Computed values

Sc3CuGa2 (P-3m1), (10-10) surface | r²SCAN | surface energy: 1.44 J/m2
beta-anhydrous magnesium sulfate(111) surface | r2SCAN+rVV10 | surface energy: 0.83 J/m2
rhombohedral CoFe6(11-20) surface (R-3m) | r²SCAN | surface energy: 2.58 J/m2
triclinic O13Pb4Sb2Ti2(010) surface (P1) | r2SCAN+rVV10 (remark: may be polar) | surface energy: 1.17 J/m2
skutterudite As3Ni(110) surface, spin-paired calculation | r²SCAN | surface energy: 0.70 J/m2
orthorhombic AlH5Mg(001) surface (C2221) | r²SCAN (remark: may be polar) | surface energy: 1.09 J/m2
Ba3Sn2 (P43212), (102) surface | r²SCAN | surface energy: 0.49 J/m2
monoclinic CuInMgTe3(111) surface (Cm) | r2SCAN+rVV10 | surface energy: 0.53 J/m2
Na3SbTe3 (P213), (201) surface | r²SCAN | surface energy: 0.26 J/m2
orthorhombic Fe13Ga3(001) surface (Amm2) | r²SCAN | surface energy: 2.07 J/m2
cubic Fe2Pt(210) surface (Fd-3m) | r²SCAN | surface energy: 2.15 J/m2
tetragonal AgCu2SbTe4(121) surface (I-4) | r2SCAN+rVV10 | surface energy: 0.42 J/m2
cubic Ge6Ru7Sc4(110) surface (Im-3m) | r²SCAN | surface energy: 1.73 J/m2
Ba2Sr(CO3)3 (P63mc), (10-10) surface | r²SCAN | surface energy: 0.63 J/m2
monoclinic Ba2Cu2O3(111) surface (C2/m) | r²SCAN | surface energy: 0.39 J/m2
hexagonal CHfInNb(0001) surface (P63mc) | r²SCAN | surface energy: 1.92 J/m2
TmMn6InSn5 (P-6m2), (10-11) surface | r²SCAN | surface energy: 0.95 J/m2
tetragonal CaGe2Ru2(001) surface (I4/mmm) | r²SCAN | surface energy: 1.10 J/m2
rhombohedral Mn2O24P6Ti3Zn(2-1-16) surface (R3) | r²SCAN (remark: perhaps lowered by a distortion) | surface energy: 0.76 J/m2
A15 V3Ir (Pm-3n), (211) surface | r²SCAN | surface energy: 3.41 J/m2
orthorhombic POBr2F (phosphoryl dibromide fluoride) (Pnma), (031) surface plane | r2SCAN+rVV10 | surface energy: 0.12 J/m2
orthorhombic SnTi5(010) surface (Cmmm) | r²SCAN | surface energy: 1.48 J/m2
LaAsTe (Pnma), (102) surface | r²SCAN (remark: may be polar) | surface energy: 0.68 J/m2
aluminate sodalite Al6Ca4O12Te(110) surface | r²SCAN (remark: may be polar) | surface energy: 1.40 J/m2